{"formula": "MoNbZrB6", "sg": "#166", "xc": "DFT-PBE", "density [g/cm^3]": 6.64, "E_hull (compound itself excluded from the hull) [meV/atom]": 12, "cohesive energy [eV atom⁻¹]": 7.05, "total density of states (TDOS) at EF [per eV per atom]": 0.25}
{"formula": "BiLiPoI2", "sg": "#160", "xc": "DFT-r2SCAN", "density [g/cm^3]": 5.95, "E_hull (compound itself excluded from the hull) [meV/atom]": 24, "cohesive energy [eV atom⁻¹]": 2.46}
{"formula": "RhCuCs3O5", "sg": "#12", "xc": "DFT-PBEsol", "density [g/cm^3]": 4.50}
{"formula": "ordered BiGa0.5Al0.5O3", "sg": "#146", "xc": "r²SCAN+rVV10", "density [g/cm^3]": 8.83, "E_hull (compound itself excluded from the hull) [meV/atom]": 35, "cohesive energy [eV atom⁻¹]": 4.90}
{"formula": "Rh3Li4Ge", "sg": "#31", "xc": "DFT-r2SCAN", "density [g/cm^3]": 6.42, "cohesive energy [eV atom⁻¹]": 3.60, "total density of states (TDOS) at EF [per eV per atom]": 0.521}
{"formula": "Cu3Mn3GeAs2", "sg": "#59", "xc": "DFT-r2SCAN", "density [g/cm^3]": 7.20, "cohesive energy [eV atom⁻¹]": 3.66, "total density of states (TDOS) at EF [per eV per atom]": 0.21}
{"formula": "KMgSn", "sg": "P4/nmm", "xc": "DFT-r2SCAN", "density [g/cm^3]": 3.02, "E_hull (compound itself excluded from the hull) [meV/atom]": 29, "cohesive energy [eV atom⁻¹]": 2.20, "total density of states (TDOS) at EF [per eV per atom]": 0.66}
{"formula": "Bi4OsBr2", "sg": "#87", "xc": "DFT-PBE", "density [g/cm^3]": 7.65, "E_hull (compound itself excluded from the hull) [meV/atom]": 75, "cohesive energy [eV atom⁻¹]": 3.26}